TiCuGaSi (space group P4/nmm) | r2SCAN meta-GGA | plasma frequency: 4.70 eV | rms Fermi velocity: 4.78 ×10⁵ m/s | resistivity times mean free path: 11.3 ×10⁻¹⁶ Ω m² | lowest plasma frequency: 4.03 eV | highest plasma frequency: 5.00 eV | resistivity times mean free path along best axis: 10.3 ×10⁻¹⁶ Ω m²
Pa3N4Se (space group P4/mmm) | r2SCAN meta-GGA | mean Bader charge (Pa): 2.45 e | mean Bader charge (N): -1.54 e | mean Bader charge (Se): -1.20 e
DyTmH$_{2}$Cl$_{4}$ (space group P-6m2) | r²SCAN+rVV10 (remark: 4f levels left out) | calculated band gap: 4.7 eV
lithium silver fluoride LiAg$_{4}$F$_{7}$ (space group P1) | r2SCAN meta-GGA | electrons per atom (filled shells, Ag 4d): 9.6 | band centre from the valence band top (filled shells, Ag 4d): -1.83 eV | electrons per atom (filled shells, F 2p): 5.7 | band centre from the valence band top (filled shells, F 2p): -3.73 eV
TbTiSi (space group P4/nmm) | r2SCAN meta-GGA | bulk modulus: 93 GPa
intermetallic Rh$_{4}$Zn$_{2}$InSn (space group P4/mmm) | r2SCAN meta-GGA | states at the Fermi level: 0.16 per eV per atom
K3Ca2USe6 (space group C2/m) | r²SCAN+rVV10 | mean Bader basin volume (K): 21.5 Å³ | mean Bader basin volume (Ca): 14.0 Å³ | mean Bader basin volume (U): 19.8 Å³ | mean Bader basin volume (Se): 39.5 Å³
ErAuIn (space group P-62m) | r2SCAN meta-GGA | mean Bader charge (Er): 1.66 e | mean Bader charge (Au): -1.66 e | mean Bader charge (In): 0.00 e
intermetallic Ba$_{2}$AgSn (space group P2$_{1}$/m), 119Sn Mössbauer spectrum | r2SCAN meta-GGA | isomer shift against CaSnO3 or SnO2 (Sn): 1.96 mm/s | quadrupole splitting (Sn): 0.66 mm/s | field gradient Vzz (Sn): -7.82 ×10²¹ V/m² | field gradient's asymmetry (Sn): 0.31
cesium cadmium zirconium sulfide Cs$_{2}$CdZrS$_{4}$ (space group Fddd) | r²SCAN+rVV10 | mean Bader charge (Cs): 0.83 e | mean Bader charge (Cd): 0.79 e | mean Bader charge (Zr): 2.00 e | mean Bader charge (S): -1.11 e
intermetallic ZrPd$_{2}$Al$_{3}$ (space group P6/mmm) | r2SCAN meta-GGA | elastic constant (C11): 243 GPa | elastic constant (C12): 88.7 GPa | elastic constant (C13): 87.3 GPa | elastic constant (C33): 308 GPa | elastic constant (C44): 79.7 GPa
layered perovskite strontium pyroniobate (space group Cmc2$_{1}$) | r2SCAN meta-GGA | hole mass (along a): 1.2 m_e | hole mass (along c): 7.0 m_e
intermetallic La$_{2}$Cu$_{3}$GaSn$_{4}$ (space group P-4m2) | r2SCAN meta-GGA | resistivity times mean free path along worst axis: 84.2 ×10⁻¹⁶ Ω m²
Ca$_{5}$Sb$_{3}$F (space group I4/mcm) | r²SCAN+rVV10 shifted to the HSE06 gap | calculated onset above band gap: 0.10 eV | onset of direct absorption at 10 per μm: 1.83 eV | direct absorption at 589 nm: 17 per μm | efficiency of an ideal solar cell 0.5 μm thick by direct absorption: 28.2 %
BaPtCu2 (space group R3m) | r2SCAN meta-GGA | mean Bader basin volume (Ba): 28.9 Å³ | mean Bader basin volume (Pt): 26.0 Å³ | mean Bader basin volume (Cu): 17.2 Å³
titanium palladium antimonide Ti$_{2}$PdSb (space group P4/mmm) | r2SCAN meta-GGA | mean Bader basin volume (Ti): 12.0 Å³ | mean Bader basin volume (Pd): 21.1 Å³ | mean Bader basin volume (Sb): 23.9 Å³
lanthanum scandium silicide La$_{2}$Sc$_{3}$Si$_{4}$ (space group Pnma) | r2SCAN meta-GGA | nearest neighbours (Si–Si): 2.52 Å | nearest neighbours (Sc–Si): 2.76 Å | nearest neighbours (La–Si): 3.06 Å
intermetallic Pd$_{3}$Au$_{2}$Ga (space group Cmmm) | r2SCAN meta-GGA | mean Bader charge (Pd): -0.13 e | mean Bader charge (Au): -0.17 e | mean Bader charge (Ga): 0.73 e
dicopper oxide (space group Pn-3m) | r2SCAN meta-GGA | distance to the next valence band: 0.00 eV
barium platinum phosphide Ba$_{6}$PtP$_{2}$ (space group C2/m) | r²SCAN+rVV10 | mean Bader charge (Ba): 0.92 e | mean Bader charge (Pt): -1.75 e | mean Bader charge (P): -1.90 e
La$_{8}$AsSe$_{3}$S$_{4}$ (space group R-3m) | r²SCAN+rVV10 | unscreened plasma energy of free electrons: 3.43 eV | least unscreened plasma energy over polarisations: 2.98 eV | lowest plasmon: 2.04 eV | width of clear window above plasmon: 0.00 eV | plasmonic quality −ε1/ε2 at 633 nm: 0.47 | sunlight absorbed by an opaque piece: 46 %
Pd$_{8}$Si$_{2}$S (space group C2/m) | r2SCAN meta-GGA | volume: 15 Å³/atom
intermetallic Sc$_{2}$HfCu$_{3}$ (space group Cmmm) | r2SCAN meta-GGA | nearest neighbours (Hf–Cu): 2.73 Å | nearest neighbours (Sc–Cu): 2.80 Å
cesium platinum bromide Cs$_{2}$PtBr$_{4}$ (space group P4/mmm) | r²SCAN+rVV10 | volume: 40 Å³/atom